Q: What does DD-PBE0 on HSE06 geometries give for Al-site C paired with Al-site Y in corundum (Al<sub>2</sub>O<sub>3</sub>) (defect charge +2, electron spin 1/2, point symmetry ~C1)?
A: The total spin population on the Al atoms is -0.02 electrons, the total spin population on the C atoms is 0.00 electrons, the total spin population on the O atoms is 1.02 electrons and the total spin population on the Y atoms is 0.00 electrons.

Task: estimate the binary-encounter-Bethe (BEB) theory on G0W0 levels//ωB97X-D3(BJ) result for gaseous AlHFCl (name: chlorofluorohydridoaluminium) (remark: not checked against measurements).
Answer: total ionisation cross section σ<sub>ion</sub> for 15 eV electrons 0.610 Å², total ionisation cross section σ<sub>ion</sub> for 20 eV electrons 2.34 Å², total ionisation cross section σ<sub>ion</sub> for 30 eV electrons 4.77 Å², total ionisation cross section σ<sub>ion</sub> for 50 eV electrons 6.77 Å², total ionisation cross section σ<sub>ion</sub> for 70 eV electrons 7.23 Å² and total ionisation cross section σ<sub>ion</sub> for 100 eV electrons 7.09 Å²

Q: What does ωB97M-V/SMD//B3LYP-D4 with 12 explicit outer waters give for Fe(C<sub>3</sub>H<sub>4</sub>N<sub>2</sub>)<sub>3</sub>(H<sub>2</sub>O)<sub>3</sub>³⁺ (aq) (octahedral, sextet, ligand bound by 3 ring N, protonated at ring N ×3; ligand, in any protonation state: imidazole)?
A: The total intrinsic atomic orbital (IAO) charge on the outer waters is 0.63 e.

Task: estimate the r2SCAN+rVV10 result for the band of the bend of OH bonded to Si (mixed with the Si-O stretch of OH bonded to Si; motion of the slab's own bonds; the lower in wavenumber of 2 such; 5 modes per cell) at the reacting site before the step O-H* + HfCl4 → O-HfCl3* + HCl on amorphous SiO<sub>2</sub> slab bearing 4.1 OH per square nanometer of surface (cell area 1.5 nm²) (remark: not checked against measurements; one small patch, and a learned potential made the glass).
Answer: IR intensity per cell from the dynamic dipole normal to the surface 150 km/mol

Q: What does PBE0-D3(BJ)/SMD//B3LYP-D4 give for the breaking of the Ge-O bond in a cluster model of GeO<sub>2</sub>, Ge(OH)<sub>3</sub>-OGe(OH)<sub>3</sub>, on reaction with HF in the aqueous phase (no additional explicit H2O molecules, 1 mol/L etchant, associative route) (remark: this method missed its lab check)?
A: The Gibbs free energy of association of the separated reactants into the reactant complex at 25 °C is -3.8 kJ/mol, the Gibbs energy of activation for TS1 measured from the separated reactants (Ge-F formation and H transfer, 25 °C) is 57.3 kJ/mol, the ΔG(INT) vs. separated reactants (adduct, 25 °C) is -6.3 kJ/mol, the ΔG‡ of the second TS (Ge–O scission with H transfer, 25 °C) measured from the separated reactants is 59.5 kJ/mol and the Gibbs free energy of the product complex relative to the separated reactants at 25 °C is -6.3 kJ/mol.

Q: What does rev-vdW-DF2 give for the reaction Al(CH3)2Cl* → Al(CH3)Cl* + CH3* on Al/Rh-terminated RhAl(110) precovered with 5.9 Cl per nm² (1.01 nm² cell) (remark: this method missed its lab check on clean surfaces' barriers; the layer rearranges into a higher form than its reference, and a lower one may exist; an adsorbed state may be short-lived; the barrier may be too high, as the path starts above the reactants' lowest state)?
A: The barrier height from the adsorbed reactant to the transition state is 0.38 eV.

Q: What does r²SCAN give for crystalline ZnTe (F-43m) containing 6.25 Al_Zn impurities per hundred Zn sites (1.1×10²¹ cm⁻³) (uncharged dopants in a regular array, lattice held at its r2SCAN+rVV10 size and shape before doping, -43m symmetry at the dopant) (remark: not checked against measurements)?
A: The average Al nearest-neighbor distance is 2.661 Å, the displacement of the Al atom from its ideal lattice site is 0.00 Å and the average nearest-neighbor distance of the replaced atom in the undoped crystal is 2.633 Å.

Q: What does RPBE at r2SCAN's lattice give for an interstitial H atom paired with an interstitial H atom in ordered Hf<sub>0.5</sub>Zr<sub>0.5</sub>O<sub>2</sub> (space group Pc) (polar orthorhombic polymorph, Hf/Zr ordered in alternate (001) layers, net charge -2, local symmetry C1)?
A: The shortest defect bond length d_H-Zr from a single-k-point calculation in the 96-site supercell is 1.907 Å and the hydrogen–zirconium bond length (2nd smallest at the defect) from a single-k-point calculation on a 96-site supercell is 1.955 Å.

Q: What does r²SCAN give for an O vacancy near the interface of SiO2 on Si(001) (model 3) (5.7 Å into the amorphous SiO2 from interface 1, total charge 0, reaction: Si-Si + H2O → Si-OH + H-Si) (remark: one path at one site in one model; only H's modes are counted, with one too many at the saddle; not checked against measurements)?
A: The zero-point energy correction to the forward activation energy, with hydrogen is -0.062 eV, the ΔZPE of the forward barrier for D is -0.044 eV, the ΔZPE of the reverse barrier with hydrogen is -0.002 eV, the zero-point contribution to the barrier of the back reaction with deuterium is -0.001 eV, the ΔE<sub>ZPE</sub> (reaction, H) is -0.060 eV and the change in reaction energy due to zero-point energy, deuterated is -0.042 eV.

Task: estimate the HSE06-D3//r2SCAN+rVV10 result for O<sub>2</sub> on hydroxylated m-ZrO<sub>2</sub> (-111) with 2.3 on-top OH, 2.3 bridging OH and 2.3 co-adsorbed H<sub>2</sub>O molecules per nm² (0.75 intact molecules per nm²) (remark: not checked against measurements).
Answer: energy of adsorption, negative when adsorption is favorable -0.17 eV

Task: estimate the r2SCAN+rVV10 result for the reaction Ag* + Cl* + HCOOH(g) → Ag vacancy + Ag(HCOO)(g) + HCl(g) at a top Ag atom (originally bonded to 4 Cl) on AgCl(100) (1.81 nm² surface cell) (remark: this method missed its lab check on which materials etch; the whole slab distorted, so it may not be the real surface).
Answer: overall reaction energy, normalized per atom removed 3.62 eV

Q: What does PBEsol ΔSCF on HSE06 geometries give for an O atom (bonded to 2 Al at 1.71 to 1.77 Å with an angle of 111°; 4.7 Å from the defect's centre; 3.1 Å into the amorphous Al2O3 from the interface at the Si face (0001) of 4H-SiC) at interstitial H (charge -1; 2.9 Å into the amorphous Al2O3 from the interface at the Si face (0001) of 4H-SiC) in a stack of 4H-SiC(0001) with an overlayer of Al<sub>2</sub>O<sub>3</sub> (remark: atoms' shifts narrowly missed their lab check; one small model of the interface; includes a wider rearrangement of the stack)?
A: The O 1s core-electron binding energy shift (ΔCEBE), zeroed at the interior average of the amorphous Al<sub>2</sub>O<sub>3</sub> film without the defect is -2.01 eV, the initial-state contribution to the O 1s core-level shift relative to the mean line position inside defect-free amorphous Al<sub>2</sub>O<sub>3</sub> is -1.68 eV and the ΔBE(O 1s), final-state component, w.r.t. avg. BE inside defect-free a-Al<sub>2</sub>O<sub>3</sub> is -0.33 eV.

Task: estimate the rev-vdW-DF2 result for the band of the Si-H stretch of SiH bonded to Ge and two Si (one mode per cell) at the reacting site after the step BH3(g) → BH2* + H* (at two bonded surface atoms (bare Ge and bare Ge)) on Si(110) covered with hydrogen except at the reacting site (cell area 1.3 nm²) (remark: not checked against measurements; the product may have lower forms).
Answer: IR intensity per cell from the dynamic dipole normal to the surface 7.3 km/mol

Q: What does binary-encounter-Bethe (BEB) theory on Hartree-Fock orbitals with an ωB97M-V threshold give for gaseous InHBr2 (name: dibromohydridoindium) (remark: this method missed its lab check)?
A: The maximum of the total ionization cross section σ<sub>ion</sub>(E) for electron collisions is 12.2 Å².

Task: estimate the DD-RSH-CAM result for Pb on Zn's site in zinc-blende ZnSe (space group F-43m) (remark: spin-orbit coupling matters here, and is left out).
Answer: (2+/+) double donor level above the valence band 0.85 eV, (2+/+) double donor level below the conduction band 2.23 eV, (+/0) donor level above the valence band 1.34 eV and (+/0) donor level below the conduction band 1.74 eV

Task: estimate the harmonic transition-state theory on optB88-vdW//rev-vdW-DF2 result for AlClF<sub>2</sub>* → AlF<sub>2</sub>* + Cl* on the Al-terminated NiAl(100) surface (remark: the same calculation in rev-vdW-DF2 missed its lab check on barriers).
Answer: log₁₀ of the forward rate constant k<sub>f</sub> (s⁻¹) at 200 °C 10.2, log₁₀ of the forward rate constant k<sub>f</sub> (s⁻¹) at 300 °C 10.8, log₁₀ of the forward rate constant k<sub>f</sub> (s⁻¹) at 400 °C 11.1, log₁₀(k_−1/s⁻¹), reverse step, per site with θ = 1 for each reacting adsorbate, T = 300 °C 10.5 and base-10 logarithm of the reactive sticking coefficient at 300 °C 0.0

Task: estimate the r2SCAN + spin-orbit coupling result for LaCu<sub>2</sub>Si<sub>2</sub> (space group I4/mmm) (remark: not checked against measurements).
Answer: A<sub>FS</sub> (sum of spin-up and spin-down) 20.1 Å⁻², ⟨v<sub>F</sub>⟩ 7.83 ×10⁵ m/s and density of states at the Fermi level 0.285 states/(eV atom)

Task: estimate the ωB97M-V/C-PCM//B3LYP-D4 result for the aqueous oxidation of the Si-Si bond of Si(SiH3)2F-SiH3 (a cluster model of silicon) by H2SO5 (3 further explicit waters, etchant at 1 mol/L, its parts already together, multistep oxidation) (remark: this method missed its lab check).
Answer: Gibbs free energy of association of the separated reactants into the reactant complex at 25 °C 29.0 kJ/mol, ΔG(INT) vs. separated reactants (adduct, 25 °C) 108.7 kJ/mol, TS2 free energy relative to the sum of the isolated reactants (Si-O forms as Si-Si and O-O break with H transfer, T = 25 °C) 125.0 kJ/mol and Gibbs free energy of the product complex relative to the separated reactants at 25 °C -497.5 kJ/mol

Task: estimate the HISS + one-dimensional multiphonon theory with HSE06 coupling result for Pd on Ga's site in zinc-blende GaP (space group F-43m) (net spin 2 μB at charge +1 and 3 μB at charge 0) (remark: the spin is unsure; from an extrapolated curve; such values missed their lab check badly, and real capture can be far faster).
Answer: direct nonradiative multiphonon hole capture cross section at room temperature, initial charge state 0 3.6e-14 cm²

Task: estimate the r²SCAN result for interstitial-type H defect near the boundary of non-crystalline Y<sub>2</sub>O<sub>3</sub> on non-crystalline SiO<sub>2</sub> (3.7 Å inside a-Y<sub>2</sub>O<sub>3</sub> from interface 1, coordinated by 1 O (q = +1) or 3 Y (q = -1)) (remark: one site in one model; includes a wider rearrangement of the stack; its depth differs with its charge; the same calculation in HSE06 missed its lab check).
Answer: E<sub>t</sub> − E<sub>v</sub> (+1/-1), a-Y<sub>2</sub>O<sub>3</sub> 2.23 eV

Q: What does GGA-PBEsol give for an adsorbed Fe monomer at a type-B step (triangular microfacet) on Pt(111)?
A: The relative energy of the lower-edge step site (terrace = 0) is -0.784 eV.

Task: estimate the PBE0-D3(BJ)//ωB97X-D3(BJ) result for the gas-phase reaction of Al(CH<sub>3</sub>)<sub>2</sub>Cl with CH<sub>3</sub>C(O)OH to form Al(CH<sub>3</sub>C(O)O)(CH<sub>3</sub>)Cl by proton transfer and CH<sub>4</sub> elimination.
Answer: H(products) − H(reactants) at 298 K -208.0 kJ/mol

Q: What does TASK give for an O vacancy near the interface of amorphous SiO2 on monolayer MoS2 (3.5 Å into the amorphous SiO2 from interface 2, at a site bonded to 2 Si) (remark: one site in one model; shallow levels aren't counted; includes a wider rearrangement of the stack)?
A: The energetically favoured charge state with the Fermi level at the valence-band maximum of single-layer MoS<sub>2</sub> is 2 e and the net charge of the most stable defect state when the Fermi level is aligned with the CBM of the MoS<sub>2</sub> monolayer is 0.00 e.

Q: What does LAK ΔSCF on r2SCAN geometries give for an O atom (neighbours Ga at 1.89 Å (which has 4 O), Zn at 1.91 Å (3 O), Ga at 2.03 Å (3 O); 2.69 Å from the defect) at an O vacancy (charge 0; the missing O was bonded to 2 Ga and 1 Zn; nearest metals Ga at 1.5 Å, Ga at 1.7 Å, Zn at 2.6 Å, Zn at 3.2 Å and Ga at 3.6 Å) in a-GaZnO (Ga:Zn = 2:1) (remark: not checked against measurements; a learned potential made the glass)?
A: The ΔE<sub>B</sub>(O 1s) with respect to the pristine-film O average is 0.26 eV.

Task: estimate the HISS result for an interstitial H atom in 3C-SiC (total magnetic moment 1 μB for q = 0 and 0 μB for q = -1, metastable configuration at q = 0) (remark: one charge is never the lowest (negative U)).
Answer: mass-weighted structural difference ΔQ = (Σ m<sub>i</sub> ΔR_i²)^½ between charge states 0 and -1 0.99 amu^½ Å and largest atomic displacement between the 0 and -1 charge states 0.08 Å

Task: estimate the GGA-PBEsol result for the band of the C-H stretch of CH bonded to two C, Ir and Ru (one mode per cell) at the reacting site after the step Ru(EtCp)2 → C14H17Ru* + H* (Ru(EtCp)2 dissociates at a C-H bond of an ethyl's CH3) on clean (111) surface of iridium (cell area 1.0 nm²) (remark: such values missed their lab check in r2SCAN+rVV10; the product may have lower forms).
Answer: harmonic frequency 2351 cm-1

Task: estimate the r²SCAN result for Ga<sub>2</sub>O<sub>3</sub> (space group C2/m) (β-Ga2O3 structure, b < c < a, β = 104°, uniaxial compression along [001], all other stress components relaxed) (remark: on a k-mesh that may miss the band edges).
Answer: calculated energy gap E<sub>g</sub> when compressively strained by 10% 2.53 eV

Q: What does RPBE-D3(0) on r2SCAN+rVV10 geometries give for one N atom on free-standing monolayer h-BN with a divacancy (at the point of landing) (remark: bonds of the sheet break open)?
A: The net spin moment is 1 μB, the maximum magnitude of an atomic moment opposed to the main moment, PAW-sphere integrated is 0.42 μB and the largest on-site moment in the PAW sphere, magnitude is 0.54 μB.

Task: estimate the r2SCAN+rVV10 result for the band of the umbrella of CH3 bonded to N (one mode per cell) at the reacting site after the step N-Hf(NH2)(NEtMe)2* + NH3 → N-Hf(NH2)2(NEtMe)* + HNEtMe (earlier: Hf(NEtMe)4 binds at N-H and loses NEtMe as HNEtMe, then NH3 replaces the grafted group's NEtMe with NH2, releasing HNEtMe) on (0001)-oriented β-Si<sub>3</sub>N<sub>4</sub> with 6.0 NH<sub>2</sub> and 6.0 NH surface species per nm² (cell area 1.5 nm²) (remark: not checked against measurements; the product may have lower forms).
Answer: IR intensity per cell from the dynamic dipole normal to the surface 0.1 km/mol

Q: What does r²SCAN give for an In atom (bonded to 6 O; 2.68 Å from the defect) at interstitial H (charge -1; as a hydroxyl; nearest metals Ga at 2.5 Å, Ga at 2.5 Å, In at 2.6 Å, In at 2.7 Å and In at 2.8 Å) in amorphous indium gallium zinc oxide with an atomic ratio of In:Ga:Zn = 4:1:1 (remark: such values missed their lab check, which had only other elements; a learned potential made the glass; the structure isn't a minimum in HSE06; metals trap two of the electrons, and in HSE06 such forms are almost never as stable as charge +1)?
A: The indium-115 quadrupolar coupling C_Q is -245 MHz and the asymmetry η<sub>Q</sub> of the quadrupole coupling tensor is 0.42.

Task: estimate the r2SCAN ΔSCF result for Mg-site Al paired with Mg-site Na in MgO (charge 0, atom: Na with 6 O at 2.21 to 2.22 Å, part of the defect) (remark: such values missed their lab check, which had only other elements).
Answer: Na 1s XPS chemical shift vs. Na on the Mg site (q = -1) 0.42 eV, initial-state component of the Na 1s XPS chemical shift, referenced to sodium substituting for magnesium in the -1 charge state 0.42 eV and final-state component of the Na 1s CLS (vs. Na_Mg with q = -1) 0.00 eV

Task: estimate the r2SCAN+rVV10 on rev-vdW-DF2 geometries result for an ordered monolayer of the carboxylic acid C13H10O2 (R-COOH → RCOO* + H*, R = biphenyl-4-yl, H* on a surface anion) on bare rutile TiO2(110) (3.49 molecules per nm², 2 per cell) (remark: not checked against measurements; sensitive to the slab's thickness).
Answer: energy change per molecule on reaction of the gas with the uncoated surface (negative if energy is released) -2.35 eV